Computed values

Crystal & System & Method & Remark & ¹⁷O quadrupolar coupling constant C_Q [MHz] \\
\hline
amorphous InGaZnO$_{4}$ (a-InGaZnO$_{4}$) & O atom (bonded to 2 In and 1 Ga; 1.77 Å from the defect) at an O vacancy holding one H (charge -1; as H on metal; the missing O was bonded to 3 In; nearest metals In at 1.9 Å, In at 2.0 Å, In at 2.2 Å, Zn at 3.0 Å and In at 3.1 Å) & LAK on r2SCAN geometries & such values missed their lab check; a learned potential made the glass; it may ionize in a larger cell; metals trap two of the electrons, and in HSE06 such forms are almost never as stable as charge +1 & -3.60 \\